alpha-Fe2O3 (space group No. 167) by r²SCAN+U => rms displacement at 298 K (Fe, c) 0.066 Å, rms displacement at 298 K (Fe, perpendicular to c) 0.062 Å, rms displacement at 298 K (O, c) 0.073 Å, rms displacement at 298 K (O, perpendicular to c) 0.068 Å
Ag5Te4Y (space group No. 71) by r²SCAN+rVV10 (remark: has imaginary modes; without LO-TO splitting) => top optical phonon 152 cm⁻¹